Simulation summary

1. HfSe2SnTe2 (space group C2/m, No. 12): DFT (PBEsol) volume per atom 28.0 Å3/atom
2. Ge2SiSnTe8 (space group P-4, No. 81): DFT (r2SCAN) (remark: doubtful: it relaxed to a cell whose proportions differ from the given one's by over 8%) volume per atom 36.8 Å3/atom
3. Na2AuCoO4 (sodium gold cobalt oxide) (space group Amm2, No. 38): DFT (PBEsol) (remark: not the ground state) volume per atom 14.0 Å3/atom
4. Al5P4Sb (space group Cm, No. 8): DFT (r2SCAN) volume per atom 22.1 Å3/atom